Calculated properties

Formula	Space group	Functional	Remark	Atomic volume [Å³/atom]
Co₂AgSn₄	#166	PET-OMat-S (machine-learned potential)	-	20.2
CdGePAs	#9	r²SCAN	-	23.8
Sc₃Ag₃TeSe₅	#157	PET-MAD-S 1.6+D3(BJ) (machine-learned potential)	-	22.2
CSi₃	#59	r²SCAN	-	14.8
PdAuAgCu	#99	GGA-PBEsol	-	14.8
Ga₄NP₂Sb	#156	GGA-PBEsol	-	19.7
MnFePt₂Ni₇	#8	r²SCAN	-	12.0
AlB₃N₄	#160	HSE	-	6.9
La₃IrNi₂Sn₃	#189	r2SCAN+rVV10	-	22.2
Na3Bi3ZrS8	R-3m	HSE	-	24.8
IrPt2AgO6	R3	SevenNet-0 (machine-learned potential)	-	11.9
Ca4Bi3SbO14	C2/m	HSE	-	13.8
NiAg2Ir4	Cm	GGA-PBEsol	-	14.2
Ti₃Nb₃Ta₂C₆	#6	PET-OMAD-S (machine-learned potential)	-	11.9
ScZr₂Ni₂	#127	r2SCAN+rVV10	-	17.5
WS₂O	#67	HSE	doubtful: it relaxed to a cell whose proportions differ from the given one's by over 8%	26.4
Ti₂Nb₂CN₃	#123	MACE-MPA-0 (machine-learned potential)	-	10.4
TaV₇Cr₂Mn₂	#107	PET-OMat-S (machine-learned potential)	-	13.0
NiC₂N₂SeS	#8	BEEF-vdW	-	18.3
NbV₃O₁₀	#1	GGA-PBEsol	doubtful: it relaxed to a cell whose proportions differ from the given one's by over 8%	12.6
Sr2MgP2	Cmc21	r²SCAN	-	26.9
SrCaSe2S2	Pnc2	vdW-DF-cx	-	23.9
ordered Hf₀.₂₅Zr₀.₂₅Ti₀.₅S₂	#10	r2SCAN+D3(BJ)	-	20.7
YSc₂S₃	#164	SevenNet-0 (machine-learned potential)	-	19.1
Pb2ZnO2Cl2	C2/m	rev-vdW-DF2	-	20.2
RhPtNi₂	#119	r²SCAN	-	12.8
MgNiO₃	#148	GGA-PBEsol	-	9.3
Rh2NiGa3	P4/mmm	GGA-PBEsol	-	12.9
ZnCd₅O₆	#157	B1WC	-	15.2
NdBr₃ (neodymium tribromide)	#63	r2SCAN+D3(BJ)	-	30.0
Hf₄Co₂SnSb	#2	r2SCAN+rVV10	-	19.1
YFeAl₄	#51	r²SCAN	-	16.9